{"formula": "LiCu2TaSeS3", "sg": "C2, #5", "xc": "r²SCAN", "remark": "doubtful", "orientationally averaged effective hole mass (harmonic average) [m_e]": 0.951}
{"formula": "In2AlGaSe6", "sg": "P1, #1", "case": "+0.75% axial strain in the [001] direction", "xc": "BEEF-vdW", "remark": "doubtful", "orientationally averaged effective hole mass (harmonic average) [m_e]": 0.427}
{"formula": "Rb2SBr4", "sg": "I4/mmm, #139", "case": "strained +3% in shear between [100] and [001]", "xc": "r²SCAN", "remark": "doubtful: two programs disagree under PBEsol", "orientationally averaged effective hole mass (harmonic average) [m_e]": 6.672}
{"formula": "ordered Mg0.5Cd0.5S", "sg": "P3m1, #156", "case": "using the MgZnS2 cell parameters", "xc": "PBEsol", "orientationally averaged effective hole mass (harmonic average) [m_e]": 0.526}
{"formula": "NaInS2", "sg": "I-42d, #122", "xc": "PBEsol", "orientationally averaged effective hole mass (harmonic average) [m_e]": 0.633}
{"formula": "Ba2ScAuO6", "sg": "Fm-3m, #225", "xc": "MS-PBEl", "orientationally averaged effective hole mass (harmonic average) [m_e]": 3.002}
{"formula": "SrO2", "sg": "Pnma", "case": "+1.5% biaxial strain in the (010) plane", "xc": "HLE17", "orientationally averaged effective hole mass (harmonic average) [m_e]": 2.027}
{"formula": "vacancy-ordered double perovskite cesium hexachloroplatinate(IV)", "case": "+1.6% axial strain in the [110] direction", "xc": "WC", "remark": "doubtful", "orientationally averaged effective hole mass (harmonic average) [m_e]": 3.210}
{"formula": "Ba2La2O5", "sg": "P4/mmm, #123", "xc": "r²SCAN", "remark": "doubtful", "orientationally averaged effective hole mass (harmonic average) [m_e]": 1.012}
{"formula": "ZnAlNO", "sg": "Pmc21", "xc": "PBEsol", "orientationally averaged effective hole mass (harmonic average) [m_e]": 0.960}
{"formula": "Cs2H2Te", "sg": "C2/c, #15", "case": "(010)-plane biaxial strain: -1%", "xc": "PBEsol", "remark": "doubtful", "orientationally averaged effective hole mass (harmonic average) [m_e]": 1.768}
{"formula": "C20H14S2", "sg": "P21/c, #14", "xc": "rVV10", "orientationally averaged effective hole mass (harmonic average) [m_e]": 2.294}